Computed values

BaZrO3 (space group I4/mcm), Li substituting for Zr, 1 in 6 / r2SCAN meta-GGA / total spin magnetic moment of the cell: 3.001 μB / largest atomic spin magnetic moment: 0.372 μB
CdMgTe6Zn4 (space group Pmm2), neutral Te vacancy (site 5 of 6), pure-element reservoirs, 24-atom supercell / HSE06 hybrid DFT (remark: doubtful: it includes the strain energy of another functional's geometry) / E_form: 3.20 eV
Rb3K3Cd6As4P2 (space group C2/m) / DFT-LDA (remark: doubtful: it includes the strain energy of another functional's geometry) / formation energy: -0.37 eV per atom
In6LaNi4 (space group I-42m), (100) facet, thickness t = 10.0 Å / r2SCAN+rVV10 / work function: 4.28 eV